| crystal | space group | method | remark | result |
|---|---|---|---|---|
| tetragonal ScMnPt₂ | I4/mmm | DFT-HSE06 | - | mean atomic volume 16.3 Å^3/atom |
| trigonal PNO | P3₂ | DFT-r2SCAN | - | unit cell dimension a 4.706 Å; lattice parameter c 5.219 Å; density 3.035 g/cm³; mean NN distance 1.563 Å |
| hexagonal Ti₆SnSb₂ | P-62m | SevenNet-l3i5 (machine-learned potential) | doubtful: it relaxed to a cell whose proportions differ from the given one's by over 8%; without LO-TO splitting | ω_max(Γ) 269 cm-1 |
| trigonal Na₂ThAs₂ | P-3m1 | vdW-DF-cx | - | bulk modulus B 44 GPa |